Computed values

Q: What does r2SCAN+rVV10 give for the band of the scissor of CH2 bonded to C and N (mixed with the antisymmetric deformation of CH3 bonded to C; 5 modes per cell) at the reacting site after the step O-H* + Hf(NEt2)4 → O-Hf(NEt2)3* + HNEt2 on hydroxylated (101) face of α-cristobalite SiO₂ with 4.9 OH nm⁻² present as single silanols (cell area 1.6 nm²) (remark: the product may have lower forms)?
A: The share of the assigned vibration in the band is 66 %.

Task: estimate the r2SCAN+rVV10 result for the band of the in-plane vibration of H bonded to three Mo (mixed with the up-and-down vibration of H bonded to three Mo; the 3rd highest in wavenumber of 3 such; one mode per cell) at the reacting site after the step SiH2* → SiH* + H* (earlier: SiH4 dissociates at its bond to H, then the fragment gives H to the face) on bare (110)-oriented Mo (cell area 1.1 nm²) (remark: the product may have lower forms).
Answer: share of the assigned vibration in the band 67 %

Task: estimate the r2SCAN+rVV10 result for the band of the bend of CH bonded to two C and Co (mixed with the C-C stretch of CH bonded to two C and Co; the 4th highest in wavenumber of 6 such; 2 modes per cell) at the reacting site after the step CoCp(CO)2 → Co(C5H5)(CO)* + CO* on bare Rh(111) (1.0 nm² cell) (remark: the product may have lower forms).
Answer: share of the assigned vibration in the band 53 %

Q: What does r2SCAN+rVV10 give for the band of the skeletal bend at C bonded to O and Ru (mixed with the skeletal bend at Ru bonded to C and 9 Ru; 2 modes per cell) at the reacting site after the step W(CO)6 → W(CO)5* + CO* on bare Ru(0001) (1.0 nm² cell) (remark: the product may have lower forms)?
A: The share of the assigned vibration in the band is 71 %.

Q: What does r2SCAN+rVV10 give for the band of the skeletal bend at N bonded to two C and two Ir (mixed with the rock of CH3 bonded to N; the highest in wavenumber of 3 such; one mode per cell) at the reacting site before the step NMe2* + H* → HNMe2 (earlier: HNMe2 dissociates at a bond to H) on bare (111)-oriented Ir (cell area 1.0 nm²)?
A: The share of the assigned vibration in the band is 52 %.

Task: estimate the r2SCAN+rVV10 result for the band of the torsion of CH3 bonded to Si (mixed with the skeletal bend at OH bonded to two Al; skeletal bend at Al bonded to six O; 4 modes per cell) at the reacting site before the step O-SiMe3* + AlMe3 → O-AlMe2* + SiMe4 (earlier: SiMe3(NMe2) binds at O-H and loses NMe2 as HNMe2) on hydroxylated α-Al₂O₃(0001) surface with 15.3 bridging OH groups per nm² (cell area 1.4 nm²) (remark: less sure, as it couples to atoms that were held).
Answer: share of the assigned vibration in the band 47 %

Q: What does r2SCAN+rVV10 give for the band of the symmetric Co-Mo stretch of Mo bonded to Cl, four Co and two O (mixed with the motion of the slab's own bonds; one mode per cell) at the reacting site after the step MoO2Cl2 → MoO2Cl* + Cl* on bare (0001)-oriented Co (cell area 0.8 nm²) (remark: the product may have lower forms; less sure, as it couples to atoms that were held)?
A: The share of the assigned vibration in the band is 34 %.

Q: What does r2SCAN+rVV10 give for the band of the umbrella of CH3 bonded to N (mixed with the antisymmetric deformation of CH3 bonded to N; antisymmetric deformation of CH3 bonded to Si; 2 modes per cell) at the reacting site after the step SiMe3(NMe2) → SiMe3* + NMe2* on (1̄11)-oriented monoclinic ZrO₂ with a bare surface (cell area 1.3 nm²) (remark: the product may have lower forms)?
A: The share of the assigned vibration in the band is 57 %.

Task: estimate the r2SCAN+rVV10 result for the band of the wag of H bonded to two B (mixed with the twist of BH2 bonded to B and N; wag of BH2 bonded to B and N; one mode per cell) at the reacting site after the step N-H* + B2H6 → N-B2H5* + H2 on β-Si₃N₄(0001) covered with NH₂ (6.0 nm⁻²) and NH (6.0 nm⁻²) (cell area 1.5 nm²) (remark: the product may have lower forms).
Answer: share of the assigned vibration in the band 31 %

Q: What does r2SCAN+rVV10 give for the band of the torsion of OH bonded to Si (mixed with the bend of OH bonded to two Zn; bend of OH bonded to Ga and In; one mode per cell) at the reacting site after the step O-SiH3* + H2O → O-SiH2(OH)* + H2 (earlier: SiH3(NiPr2) binds at O-H and loses NiPr2 as HNiPr2) on amorphous InGaZnO₄ surface with 6.9 OH groups per nm² (cell area 1.2 nm²) (remark: one small patch, and a learned potential made the glass; the product may have lower forms)?
A: The share of the assigned vibration in the band is 30 %.

Task: estimate the r2SCAN+rVV10 result for the band of the antisymmetric Hf-O stretch of O bonded to four Hf (mixed with the symmetric Hf-O stretch of OH bonded to two Hf; Hf-O stretch of O bonded to C and Hf; one mode per cell) at the reacting site after the step O-H* + Hf(OMe)4 → O-Hf(OMe)3* + MeOH on (1̄11) facet of monoclinic HfO₂ hydroxylated to 2.3 terminal and 2.3 bridging OH sites per nm² (cell area 1.3 nm²) (remark: the product may have lower forms; less sure, as it couples to atoms that were held).
Answer: share of the assigned vibration in the band 30 %

Task: estimate the r2SCAN+rVV10 result for the band of the skeletal bend at C bonded to Mo and O (mixed with the skeletal bend at Mo bonded to five C and four Cu; the 2nd highest in wavenumber of 3 such; 4 modes per cell) at the reacting site after the step Mo(CO)6 → Mo(CO)5* + CO* on bare (111)-oriented Cu (cell area 0.9 nm²) (remark: the product may have lower forms).
Answer: share of the assigned vibration in the band 65 %

Task: estimate the r2SCAN+rVV10 result for the band of the twist of CH2 bonded to C and N (one mode per cell) at the reacting site after the step Ge-H* + Hf(NEtMe)4 → Ge-NEtMe* + HfH(NEtMe)3 on (2×1)-reconstructed Ge(100) surface with each dimer atom capped by a single H (cell area 1.3 nm²) (remark: the product may have lower forms).
Answer: share of the assigned vibration in the band 70 %

Q: What does r2SCAN+rVV10 give for the band of the umbrella of CH3 bonded to N (mixed with the antisymmetric deformation of CH3 bonded to N; 9 modes per cell) at the reacting site after the step Hf(NMe2)4 → Hf(NMe2)3* + NMe2* on bare (111)-oriented Al (cell area 1.1 nm²) (remark: the product may have lower forms)?
A: The share of the assigned vibration in the band is 79 %.

Task: estimate the r2SCAN+rVV10 result for the band of the scissor of CH2 bonded to C and N (mixed with the antisymmetric deformation of CH3 bonded to C; 2 modes per cell) at the reacting site after the step Si-H* + Hf(NEtMe)4 → Si-Hf(NEtMe)3* + HNEtMe on H:Si₀.₅Ge₀.₅(100)-2×1 with both atoms of every dimer singly H-terminated (cell area 1.2 nm²) (remark: one random arrangement of the alloy; the product may have lower forms).
Answer: share of the assigned vibration in the band 48 %

Task: estimate the r2SCAN+rVV10 result for the band of the rock of CH3 bonded to N (mixed with the antisymmetric N-C stretch of CH3 bonded to N; the lower in wavenumber of 2 such; 9 modes per cell) at the reacting site after the step O-H* + Hf(NMe2)4 → O-Hf(NMe2)3* + HNMe2 on OH-terminated 4H-SiC(0001) (one OH per surface Si atom) (cell area 1.0 nm²) (remark: an idealized termination; the product may have lower forms).
Answer: share of the assigned vibration in the band 74 %

Task: estimate the r2SCAN+rVV10 result for the band of the scissor of CH2 bonded to C and Ru (mixed with the C-C stretch of CH2 bonded to C and Ru; 2 modes per cell) at the reacting site after the step Ru(dmbd)(CO)3 → Ru(dmbd)(CO)2* + CO* (dmbd = 2,3-dimethylbutadiene) on bare (110)-oriented W (cell area 1.1 nm²) (remark: the product may have lower forms).
Answer: share of the assigned vibration in the band 65 %